DFT results

AsCo$_2$O$_8$P (space group P$\bar{1}$, #2) by r2SCAN+rVV10 (remark: doubtful) => harmonic mean of the directional hole effective masses 4.539 m_e
S$_2$SnSr (space group R$\bar{3}$m, #166) by LDA (VWN) => harmonic mean of the directional hole effective masses 0.350 m_e